Simulation summary

Q: What does transition-state theory on r2SCAN+rVV10 give for Si2H6 adsorbed on amorphous HfO2 surface bearing 6.7 OH groups per nm² (surface cell area 1.19 nm²) (remark: not checked against measurements; one patch of a glass that a learned potential made)?
A: The Arrhenius activation energy of molecular desorption (250 °C) is 0.49 eV, the log10 of the prefactor of molecular desorption in s⁻¹ (250 °C) is 15.2, the log10 of the rate constant of molecular desorption in s⁻¹ (150 °C) is 9.3, the log10 of the rate constant of molecular desorption in s⁻¹ (250 °C) is 10.4, the log10 of the rate constant of molecular desorption in s⁻¹ (350 °C) is 11.2 and the log10 of the rate constant of molecular desorption in s⁻¹ (450 °C) is 11.7.